First-principles data

## GeSnSi₂O₈ in P2/m
PBE+D3 results
directionally averaged hole effective mass (harmonic mean): 1.451 mₑ
GeSi₃O₈–GeSn₃O₈ mixing energy (P2/m endmembers as reference): 75.75 meV/atom

## ordered In₀.₇₅Ga₀.₂₅Te in Pm, 2D sheet, 2-layer
r2SCAN+rVV10 results
directionally averaged hole effective mass (harmonic mean): 1.820 mₑ

## Mo2SeTe3 in Pmm2
PBE results
remark: doubtful
directionally averaged hole effective mass (harmonic mean): 1.396 mₑ

## Pt3Se2S4, sheet
PBE results
remark: doubtful
directionally averaged hole effective mass (harmonic mean): 0.817 mₑ

## Zr₂Si₂SO₇ in Cm
PBE results
directionally averaged hole effective mass (harmonic mean): 1.669 mₑ

## AlGaCl6 in C2
LDA results
directionally averaged hole effective mass (harmonic mean): 1.607 mₑ

## ordered InSe₀.₅S₀.₅ in P-3m1
r2SCAN results
directionally averaged hole effective mass (harmonic mean): 0.258 mₑ

## Sc2InAlN4 in C2/m
PBEsol results
directionally averaged hole effective mass (harmonic mean): 0.644 mₑ

## rhombohedral bismuth triiodide, 2D sheet, layer count 1
PBE+D3(BJ) results
directionally averaged hole effective mass (harmonic mean): 1.602 mₑ

## Ga3BAs4 in P-43m
PBE results
directionally averaged hole effective mass (harmonic mean): 0.110 mₑ
maximum phonon frequency at Γ (simulation cell): 501.1 cm⁻¹
BAs–GaAs mixing energy (F-43m endmembers as reference): 114.5 meV/atom

## KTlTiF₆ in P3m1
AM05 results
directionally averaged hole effective mass (harmonic mean): 1.990 mₑ
K₂TiF₆–Tl₂TiF₆ mixing energy (P-3m1 endmembers as reference): 2.441 meV/atom

## Na₅Ag₃Se₄ in P-43m
r2SCAN results
directionally averaged hole effective mass (harmonic mean): 0.391 mₑ
Na₂Se–Ag₂Se mixing energy (Fm-3m endmembers as reference): -5.524 meV/atom